Compound  System  Functional  Remark  V Bader charge at the local minimum [e]  V_Bader(V) at the energy minimum [Å³]  Magnetic moment on V at its relaxed site [μ_B]  Equilibrium distance between V and the closest atom [Å]
interstitial V in amorphous W50Si20N30  relaxed from the largest voids, mean over sites  r²SCAN  a learned potential made the glass  1.12  9.2  0.1  1.96